Computed values

At the r2SCAN level, CuAuSn8 (C222) shows a formation energy from the elements of 0.08 eV per atom.